Compound & Space group & System & Method & d(H–O) at the defect [angstrom] & H...O separation between the hydrogen of the defect and the closest acceptor it points towards [angstrom] & Total spin magnetic moment [Bohr magnetons] \\
\hline
ordered Hf0.5Zr0.5O2 & Pc & H_i–Ga_Hf, polar orthorhombic phase, alternating Hf and Zr (001) layers, charge state 0, C1 symmetry & r2SCAN meta-GGA & 0.978 & 1.861 & 0 \\